First-principles data

formula  symmetry  system  method  result  experiment
IGZO  R3m  +1.5% shear strain between [11-20] and [1-100]  vdW-DF-C09  calculated band gap 1.27 eV  unstrained InGaZnO4 (R-3m): band gap = 3.5 eV (single crystal)
SnTa₂O₆  C2/m  -2.4% biaxial strain in the (001) plane  DFT-HSE06  calculated band gap 3.28 eV  -
ZnSnSb2  I-42d  -3% biaxial strain in the (110) plane  HSEsol+SOC  volume 29.5 Å³ per atom  -
RhNi₅MnTa  Pmmm  -0.8% uniaxial strain along [010]  PET-OMat-S (machine-learned potential)  volume 12.2 Å³ per atom  -